| crystal | space group | system | functional | remark | result |
|---|---|---|---|---|---|
| Ca2La3Ir2 | C2/m | - | DFT-r2SCAN | - | absolute value of the nuclear quadrupole coupling constant of iridium 219 MHz; frequency of the uppermost Ir NQR line 109 MHz |
| Co2ZnAl | P4/mmm | - | DFT-r2SCAN | The state that began with all its spins parallel has lost its moments, and lies 13 meV per spin above this order in r2SCAN, which is far less than parallel spins do in the model. So its spins don't follow the model, and none of these values can be relied on | θCW -716 K |
| Ge covered by a-Al0.7Ge0.3O1.65 | - | - | DFT-r2SCAN | a learned potential made the glass; this method failed its lab check | dielectric film density 3.229 g/cm3; optical permittivity of the dielectric 2.636 |
| BaAu2Ga6 | P4/mmm | - | DFT-r2SCAN | - | absolute value of the nuclear quadrupole coupling constant of gold 123 MHz; frequency of the uppermost Au NQR line 61.3 MHz |
| CeScH2Br4 | P-6m2 | - | r2SCAN+rVV10 | - | magnetization M 0.12 μB/atom |
| monolayer BiITe stacked on monolayer BiI3 | - | - | HSE06 with a spin-orbit shift | - | computed Eg(BiI3) 2.035 eV; computed Eg(BiITe) 0.974 eV |
| NiPd14Zn | Amm2 | - | DFT-r2SCAN | - | average partial charge on nickel by Bader partitioning 0.39 e; average partial charge on palladium by Bader partitioning -0.07 e; average partial charge on zinc by Bader partitioning 0.57 e |
| La8Ir3PdAu4 | R-3m | 193Ir Mössbauer spectrum | DFT-r2SCAN | - | Ir quadrupole splitting -0.96 mm/s; principal component of the electric field gradient at the iridium site -6.24 ×10²¹ V/m²; quadrupole asymmetry parameter for iridium 0.07 |
| LaMgAuZn2 | Imm2 | 197Au Mössbauer spectrum | DFT-r2SCAN | - | Au quadrupole splitting -1.98 mm/s; principal component of the electric field gradient at the gold site -17.9 ×10²¹ V/m²; quadrupole asymmetry parameter for gold 0.51 |
| BaSn2O3 | C2 | - | DFT-r2SCAN | - | root-mean-square displacement of oxygen atoms along a at 298 K 0.141 angstrom; √⟨u_b²⟩ of O at 298 K 0.133 angstrom; 298 K rms displacement ⟨u_c²⟩^(1/2) of oxygen atoms 0.125 angstrom |
| YCo4Zn8 | I4/mmm | - | r2SCAN + SOC | - | magnetic anisotropy constant K 0.35 MJ/m³; E_MCA 0.10 meV per magnetic atom; magnetocrystalline anisotropy field μ₀H_A 2.5 T; hardness parameter κ 1.84; theoretical (BH)_max 26 kJ/m³ |
| Fe5B3 | I4/mcm | - | DFT-r2SCAN | - | minimum unscreened ħω_p over polarizations 4.22 eV; lowest plasmon energy 23.34 eV |
| Ag2HgSnSe2S2 | Fmm2 | - | HSE06 + SOC | - | relaxation-time-normalized electrical conductivity of the undoped crystal at 300 K 1.1e-05 ×10¹⁸ per Ω m s; relaxation-time-normalized electrical conductivity of the undoped crystal at 600 K 0.011 ×10¹⁸ per Ω m s; relaxation-time-normalized electrical conductivity of the undoped crystal at 900 K 0.15 ×10¹⁸ per Ω m s |
| a-Si42.86N57.14 | - | C(i) defect, mean over sites | DFT-HSE06 | this method missed its lab check in oxides; a learned potential made the glass | vertical trap level above the valence band edge for q = +2 → +1 2.86 eV; unrelaxed charge transition level, energy below E_CBM, +2 → +1 in the +2 geometry 1.37 eV; vertical trap level above the valence band edge for q = +1 → 0 2.72 eV; unrelaxed charge transition level, energy below E_CBM, +1 → 0 in the +1 geometry 1.50 eV; vertical trap level above the valence band edge for q = 0 → +1 0.15 eV; unrelaxed charge transition level, energy below E_CBM, 0 → +1 in the 0 geometry 4.01 eV |
| LaPt2Cu | R-3m | - | DFT-r2SCAN | - | principal component of the electric field gradient at the platinum site -27.4 ×10²¹ V/m²; quadrupole asymmetry parameter for platinum 0.07 |
| CuAuF4 | P-1 | - | DFT-r2SCAN | - | principal component of the electric field gradient at the gold site 9.12 ×10²¹ V/m²; quadrupole asymmetry parameter for gold 0.83; absolute value of the nuclear quadrupole coupling constant of gold 121 MHz; frequency of the uppermost Au NQR line 66.9 MHz |